Computed values

Calculations on (111) cleavage through a layer of substitutional Sb on Cu sites in Cu [Fm-3m] (Γ_Sb = 4.52 nm⁻² (1 per 4 primitive 2D cells), cell charge q = 0, cleaved between atomic planes spaced by 2.06 Å) with RPBE on rescaled r2SCAN geometries (remark: not checked against measurements) yield an energy per unit cross-sectional area to cleave into two relaxed surfaces of 1.119 J m-2.
Calculations on (111) cleavage through a layer of substitutional Nb on Al sites in Al [Fm-3m] (Γ_Nb = 3.63 nm⁻² (1 per 4 primitive 2D cells), cell charge q = 0, cleaved between atomic planes spaced by 2.30 Å) with PBEsol on rescaled r2SCAN geometries (remark: not checked against measurements) yield an energy per unit cross-sectional area to cleave into two relaxed surfaces of 2.21 J m-2.
Calculations on cleavage on the (100) plane of Ga2O3 [C2/m] (β-gallia-type structure, axes b < c < a, β = 104°, cut between atomic planes 1.83 Å apart, with O outermost on both sides) with r2SCAN+rVV10 on r2SCAN geometries (remark: not checked against measurements) yield a Griffith work of fracture after relaxation in a 1×1 in-plane cell (both fracture surfaces together) of 1.775 J m-2, an unrelaxed work of separation (both surfaces combined) of 2.23 J m-2 and a maximum traction under rigid separation (estimated at the r2SCAN peak-traction opening) of 17.8 GPa.
Calculations on (0001) cleavage of Bi [R-3m] (A7-type, interlayer spacing of 2.53 Å at the cleavage plane) with r2SCAN+rVV10 on r2SCAN geometries (remark: not checked against measurements) yield a Griffith work of fracture after relaxation in a 1×1 in-plane cell (both fracture surfaces together) of 0.602 J m-2, an unrelaxed work of separation (both surfaces combined) of 0.598 J m-2 and a maximum traction under rigid separation (estimated at the r2SCAN peak-traction opening) of 2.63 GPa.
With r2SCAN+rVV10 on r2SCAN geometries, we obtain for cleavage on the (100) plane of MgF2 [P42/mnm] (rutile-type structure, cut between atomic planes 0.49 Å apart, with F outermost on both sides) (remark: not checked against measurements) a Griffith work of fracture after relaxation in a 1×1 in-plane cell (both fracture surfaces together) of 2.06 J m-2, an unrelaxed work of separation (both surfaces combined) of 2.48 J m-2 and a maximum traction under rigid separation (estimated at the r2SCAN peak-traction opening) of 17.7 GPa.
With HSE06 on r2SCAN geometries, we obtain for (110) cleavage of LiF [Fm-3m] (cleavage across an interplanar gap of 1.41 Å, exposing Li and F atoms on each side) (remark: not checked against measurements) a Griffith work of fracture after relaxation in a 1×1 in-plane cell (both fracture surfaces together) of 1.632 J m-2.
With HSE06 on r2SCAN geometries, we obtain for cleavage on the (11-20) plane of Al2O3 [R-3c] (corundum-type structure, cut between atomic planes 0.54 Å apart, with O outermost on both sides) (remark: not checked against measurements) a Griffith work of fracture after relaxation in a 1×1 in-plane cell (both fracture surfaces together) of 4.24 J m-2.
Calculations on cleavage on the (100) plane of NiAl [Pm-3m] (cut between atomic planes 1.43 Å apart, with Ni outermost on one side and Al on the other) with r2SCAN+rVV10 on r2SCAN geometries (remark: not checked against measurements; r2SCAN probably overstates the clean faces' magnetism) yield a Griffith work of fracture after relaxation in a 1×1 in-plane cell (both fracture surfaces together) of 5.71 J m-2, an unrelaxed work of separation (both surfaces combined) of 5.85 J m-2 and a maximum traction under rigid separation (estimated at the r2SCAN peak-traction opening) of 30.8 GPa.
With PBEsol on rescaled r2SCAN geometries, we obtain for (110) cleavage of MoSi2 [I4/mmm] (C11b phase, cleavage at an interlayer spacing of 2.26 Å, mixed Mo/Si termination on both faces) (remark: not checked against measurements) a Griffith work of fracture after relaxation in a 1×1 in-plane cell (both fracture surfaces together) of 4.88 J m-2, an unrelaxed work of separation (both surfaces combined) of 5.03 J m-2 and a maximum traction under rigid separation (estimated at the r2SCAN peak-traction opening) of 37.4 GPa.
With DFT-r2SCAN, we obtain for (110) cleavage of Ag [Fm-3m] (fracture between adjacent planes of atoms initially 1.45 Å apart) (remark: not checked against measurements) a Griffith work of fracture after relaxation in a 1×1 in-plane cell (both fracture surfaces together) of 2.14 J m-2, an unrelaxed work of separation (both surfaces combined) of 2.20 J m-2, a σ_max of the rigid traction–separation curve of 12.2 GPa, an opening δ at σ_max of 0.6 angstrom and an ideal work of separation per severed bond (no relaxation) of 0.27 eV.
Calculations on (100) cleavage of Co [Fm-3m] (fracture between adjacent planes of atoms initially 1.73 Å apart) with r2SCAN on rescaled PBEsol geometries (remark: not checked against measurements) yield a Griffith work of fracture after relaxation in a 1×1 in-plane cell (both fracture surfaces together) of 4.94 J m-2, an unrelaxed work of separation (both surfaces combined) of 4.98 J m-2 and a maximum traction under rigid separation (estimated at the PBEsol peak-traction opening) of 34.4 GPa.
With r2SCAN+rVV10 on r2SCAN geometries, we obtain for (001) cleavage of TiAl3 [I4/mmm] (D022 structure, cut between atomic planes 2.14 Å apart, with Al outermost on one side and Ti and Al on the other) (remark: not checked against measurements; r2SCAN probably overstates the clean faces' magnetism) a Griffith work of fracture after relaxation in a 1×1 in-plane cell (both fracture surfaces together) of 3.82 J m-2, an unrelaxed work of separation (both surfaces combined) of 4.26 J m-2 and a maximum traction under rigid separation (estimated at the r2SCAN peak-traction opening) of 24.7 GPa.
With DFT-r2SCAN, we obtain for cleavage on the (110) plane of NbC [Fm-3m] (cut between atomic planes 1.58 Å apart, with Nb and C outermost on both sides) (remark: not checked against measurements; may depend on the slab's thickness; r2SCAN probably overstates the clean faces' magnetism) a Griffith work of fracture after relaxation in a 1×1 in-plane cell (both fracture surfaces together) of 6.34 J m-2.
Calculations on cleavage on the (211) plane of Si [Fd-3m] (a cut that shares one atomic plane's atoms between the two sides, reconstructed in a cell of 3.85 × 18.84 Å) with DFT-r2SCAN (remark: not checked against measurements; may depend on the slab's thickness; the slab may have begun to change phase, so it may depend on the thickness) yield an ideal work of separation to form two relaxed surfaces in the most favorable configuration found with r2SCAN of 3.08 J m-2.
With DFT-r2SCAN, we obtain for (111) cleavage of NaCl [Fm-3m] (cleaved along a stepped path, lateral cell parameters 7.92 Å, 7.92 Å and 60°) (remark: not checked against measurements; may depend on the slab's thickness) an ideal work of separation to form two relaxed surfaces in the most favorable configuration found with r2SCAN of 0.908 J m-2.
With RPBE on rescaled r2SCAN geometries, we obtain for cleavage through a sheet of Ru on Pt sites in the (111) plane of Pt [Fm-3m] (3.72 Ru per nm² or 1 per 4 primitive cells of the plane, neutral cell, cut between atomic planes 2.27 Å apart) (remark: not checked against measurements) an energy per unit cross-sectional area to cleave into two relaxed surfaces of 2.88 J m-2.
Calculations on (310) cleavage of Ir [Fm-3m] (fracture between adjacent planes of atoms initially 0.61 Å apart) with RPBE on rescaled r2SCAN geometries (remark: not checked against measurements) yield a Griffith work of fracture after relaxation in a 1×1 in-plane cell (both fracture surfaces together) of 5.60 J m-2, an unrelaxed work of separation (both surfaces combined) of 5.97 J m-2 and a maximum traction under rigid separation (estimated at the r2SCAN peak-traction opening) of 38.1 GPa.
With HSE06 on r2SCAN geometries, we obtain for (10-10) cleavage of ZnO [P63mc] (wurtzite-type, cleavage plane between layers spaced 1.87 Å apart, exposing zinc and oxygen on each face) (remark: not checked against measurements) a Griffith work of fracture after relaxation in a 1×1 in-plane cell (both fracture surfaces together) of 1.996 J m-2.
With DFT-r2SCAN, we obtain for the L12 Al3Sc(111) / about 5 Å of melt-quenched TaN / L12 Al3Sc(111) junction (mean of 3 small samples, listed from the bottom up, close-packed rows parallel, the two leads aligned) (remark: this method missed its lab check; a learned potential made the glass; the film has reacted with the leads; the parted faces rebuild) a relaxed work of separation at the weakest rigid cut of 2.36 J m-2.
Calculations on cleavage on the (100) plane of BaTiO3 [P4mm] (tetragonal perovskite structure, cut between atomic planes 1.99 Å apart, with Ti and O outermost on one side and Ba and O on the other) with r2SCAN+rVV10 on r2SCAN geometries (remark: not checked against measurements; in r2SCAN the structure is unstable, or nearly so, even before it's strained; may depend on the slab's thickness) yield a Griffith work of fracture after relaxation in a 1×1 in-plane cell (both fracture surfaces together) of 2.67 J m-2 and an unrelaxed work of separation (both surfaces combined) of 2.98 J m-2.
With RPBE, we obtain for the L12 Al3Sc(111) / about 10 Å of melt-quenched TiN / L12 Al3Sc(111) junction (most stable of 3 small realizations, stack listed from the bottom, parallel close-packed rows, two leads twin-related) (remark: the same calculation in r2SCAN missed its lab check; a learned potential made the glass; the film has reacted with the leads; the parted faces rebuild) a relaxed work of separation at the weakest rigid cut of 1.90 J m-2.
With r2SCAN+rVV10 on r2SCAN geometries, we obtain for (11-20) cleavage of Si3N4 [P63/m] (isostructural with β-Si3N4, separated so that each half keeps part of one atomic layer, exposing nitrogen on each side) (remark: not checked against measurements) a Griffith work of fracture after relaxation in a 1×1 in-plane cell (both fracture surfaces together) of 4.78 J m-2.
Calculations on (110) cleavage of Nb [Im-3m] (fracture between adjacent planes of atoms initially 2.34 Å apart) with PBEsol on rescaled r2SCAN geometries (remark: not checked against measurements) yield a Griffith work of fracture after relaxation in a 1×1 in-plane cell (both fracture surfaces together) of 4.62 J m-2, an unrelaxed work of separation (both surfaces combined) of 4.71 J m-2 and a maximum traction under rigid separation (estimated at the r2SCAN peak-traction opening) of 26.6 GPa.
With RPBE on rescaled r2SCAN geometries, we obtain for (100) cleavage of WSi2 [I4/mmm] (C11b crystal, 3.21 × 15.60 Å cell with a stepped cleavage surface) (remark: not checked against measurements) an ideal work of separation to form two relaxed surfaces in the most favorable configuration found with r2SCAN of 4.62 J m-2.
Calculations on (210) cleavage of MgO [Fm-3m] (cleavage across an interplanar gap of 0.94 Å, exposing Mg and O atoms on each side) with PBEsol on rescaled r2SCAN geometries (remark: not checked against measurements) yield a Griffith work of fracture after relaxation in a 1×1 in-plane cell (both fracture surfaces together) of 3.49 J m-2, an unrelaxed work of separation (both surfaces combined) of 4.01 J m-2 and a maximum traction under rigid separation (estimated at the r2SCAN peak-traction opening) of 27.5 GPa.
Calculations on cleavage on the (210) plane of TiN [Fm-3m] (cut between atomic planes 0.95 Å apart, with Ti and N outermost on both sides) with RPBE on rescaled r2SCAN geometries (remark: not checked against measurements; may be of another magnetic state) yield a Griffith work of fracture after relaxation in a 1×1 in-plane cell (both fracture surfaces together) of 3.42 J m-2, an unrelaxed work of separation (both surfaces combined) of 4.57 J m-2 and a maximum traction under rigid separation (estimated at the r2SCAN peak-traction opening) of 34.9 GPa.
With RPBE on rescaled r2SCAN geometries, we obtain for (10-10) cleavage of WC [P-6m2] (structure type: WC, bulk layer spacing at the cut: 1.68 Å, terminations of the two faces: C/W) (remark: not checked against measurements) a Griffith work of fracture after relaxation in a 1×1 in-plane cell (both fracture surfaces together) of 6.26 J m-2, an unrelaxed work of separation (both surfaces combined) of 7.48 J m-2 and a maximum traction under rigid separation (estimated at the r2SCAN peak-traction opening) of 61.4 GPa.
With DFT-r2SCAN, we obtain for cleavage through a sheet of interstitial H in the (111) plane of Rh [Fm-3m] (4.0 H per nm² or 1 per 4 primitive cells of the plane, neutral cell, cut between atomic planes 2.19 Å apart) (remark: not checked against measurements) an energy per unit cross-sectional area to cleave into two relaxed surfaces of 3.99 J m-2.
Calculations on (311) cleavage of CaF2 [Fm-3m] (C1 fluorite lattice, split along a corrugated surface, halves meshing to a depth of 0.82 Å, each face ending in F atoms) with r2SCAN+rVV10 on r2SCAN geometries (remark: not checked against measurements) yield a Griffith work of fracture after relaxation in a 1×1 in-plane cell (both fracture surfaces together) of 1.952 J m-2.
With RPBE on rescaled r2SCAN geometries, we obtain for cleavage on the (010) plane of NiSi [Pnma] (MnP-type structure, axes b < a < c, cut between atomic planes 1.67 Å apart, with Ni and Si outermost on both sides) (remark: not checked against measurements) a Griffith work of fracture after relaxation in a 1×1 in-plane cell (both fracture surfaces together) of 3.29 J m-2, an unrelaxed work of separation (both surfaces combined) of 3.47 J m-2 and a maximum traction under rigid separation (estimated at the r2SCAN peak-traction opening) of 26.6 GPa.
With r2SCAN+rVV10 on r2SCAN geometries, we obtain for cleavage on the (001) plane of VAl3 [I4/mmm] (D022 structure, cut between atomic planes 2.06 Å apart, with Al outermost on one side and V and Al on the other) (remark: not checked against measurements; r2SCAN probably overstates the clean faces' magnetism) a Griffith work of fracture after relaxation in a 1×1 in-plane cell (both fracture surfaces together) of 4.70 J m-2, an unrelaxed work of separation (both surfaces combined) of 4.77 J m-2 and a maximum traction under rigid separation (estimated at the r2SCAN peak-traction opening) of 29.3 GPa.
Calculations on cleavage on the (100) plane of Au [Fm-3m] (cut between atomic planes 2.06 Å apart) with r2SCAN+rVV10 on r2SCAN geometries (remark: not checked against measurements) yield a Griffith work of fracture after relaxation in a 1×1 in-plane cell (both fracture surfaces together) of 2.75 J m-2, an unrelaxed work of separation (both surfaces combined) of 2.78 J m-2 and a maximum traction under rigid separation (estimated at the r2SCAN peak-traction opening) of 16.9 GPa.